ordered As2S1.5Te1.5 [Cm], sheet, 2L by r2SCAN+D3(BJ) (remark: doubtful: the gap is so narrow that the bands may be inverted) => hole conductivity effective mass (directional harmonic mean) 0.392 mₑ
potassium silver gold sulfide (K2AgAuS2) [C2/m] by optB86b-vdW => hole conductivity effective mass (directional harmonic mean) 0.992 mₑ